{"compound": "TbDyAg2O4", "space_group": "P-3m1", "method": "DFT-r2SCAN", "remark": "4f levels left out", "computed bandgap [eV]": 2.83}
{"compound": "BaSrSb3", "space_group": "Pnna", "method": "r²SCAN+rVV10", "principal EFG component Vzz at the Ba site [×10²¹ V/m²]": 1.01, "EFG asymmetry parameter η at the Ba site": 0.73, "magnitude of CQ(Ba) [MHz]": 5.76, "highest nuclear quadrupole resonance frequency of barium [MHz]": 3.12, "principal EFG component Vzz at the Sr site [×10²¹ V/m²]": 2.32, "EFG asymmetry parameter η at the Sr site": 0.28}
{"compound": "Li2AuSb", "space_group": "F-43m", "method": "DFT-r2SCAN", "L*": 70, "a* (CIELAB colour)": 0.00, "b* value": 0.00, "CIELAB chroma C*": 0.00}
{"compound": "CaYGa", "space_group": "Pnma", "method": "DFT-r2SCAN", "bulk elastic modulus [GPa]": 32}
{"compound": "YPdGa5", "space_group": "P4/mmm", "method": "DFT-r2SCAN", "bulk elastic modulus [GPa]": 86}
{"compound": "SrNiSnAs", "space_group": "Cmcm", "method": "DFT-r2SCAN", "unscreened free-electron (Drude) plasma energy [eV]": 3.80, "minimum unscreened plasma energy over polarizations [eV]": 2.94, "ħω of the lowest plasmon [eV]": 14.03, "localized surface plasmon resonance quality factor −ε1/ε2 at 633 nm": 0.01, "solar absorptance αs (opaque) [%]": 46, "fraction of daylight transmitted by a 10-nm-thick film [%]": 32}
{"compound": "SrAcAl3O7", "space_group": "Cmm2", "method": "DFT-r2SCAN", "minimum Al–O interatomic distance [Å]": 1.73, "minimum Ac–O interatomic distance [Å]": 2.47, "minimum Sr–O interatomic distance [Å]": 2.53}
{"compound": "Sr10O(PO4)6", "space_group": "P3", "method": "DFT-r2SCAN", "mean Sr Bader volume [Å3]": 17.2, "mean P Bader volume [Å3]": 2.8, "mean O Bader volume [Å3]": 16.2}
{"compound": "Y3As2Se", "space_group": "P-3m1", "method": "DFT-r2SCAN", "stiffness coefficient c11 [GPa]": 151, "stiffness coefficient c12 [GPa]": 40.1, "stiffness coefficient c13 [GPa]": 52.4, "stiffness coefficient c33 [GPa]": 133, "stiffness coefficient c44 [GPa]": 67.8, "stiffness coefficient c14 [GPa]": 18.8}
{"compound": "C5H16CdCl2O9P2", "space_group": "P-1", "method": "r²SCAN+rVV10", "Pugh's ratio B/G": 1.96, "speed of longitudinal sound waves [km/s]": 3.39, "shear-wave speed cs [km/s]": 1.87, "mean sound velocity vm [km/s]": 2.08, "Debye temperature [K]": 286, "glass limit of κ_lat [W/m·K]": 0.84}
{"compound": "Ba3Pd4Al4", "space_group": "Cmcm", "method": "DFT-r2SCAN", "Ba 5p orbital occupancy per atom": 6.0, "occupied Ba 5p band center relative to the Fermi level [eV]": -14.05, "Pd 4d orbital occupancy per atom": 9.5, "occupied Pd 4d band center relative to the Fermi level [eV]": -3.26, "Al 3p orbital occupancy per atom": 2.4, "occupied Al 3p band center relative to the Fermi level [eV]": -2.78}
{"compound": "AgPd4O8", "space_group": "R-3m", "method": "DFT-r2SCAN", "ΔHf [eV/atom]": -0.39}
{"compound": "In4SnTe5", "space_group": "I4/mmm", "method": "r²SCAN+rVV10", "density of states at the Fermi level with spin-orbit coupling [per eV per atom]": 0.50}
{"compound": "SrLaCoO4", "space_group": "Cmcm", "method": "r²SCAN with spin–orbit coupling", "hole-band spin splitting [meV]": 0.00, "valence-band spin-splitting coefficient α [eV Å]": 0.00, "conduction-electron spin splitting [meV]": 0.00, "conduction-band spin-splitting coefficient α [eV Å]": 0.00}
{"compound": "stillwellite-type PrGeBO5", "space_group": "P3_1", "method": "DFT-r2SCAN", "stiffness coefficient c15 [GPa]": 0.1}
{"compound": "La3CSb", "space_group": "Pm-3m", "method": "r²SCAN+rVV10", "L*": 59, "a* (CIELAB colour)": -1, "b* value": -9, "CIELAB chroma C*": 9}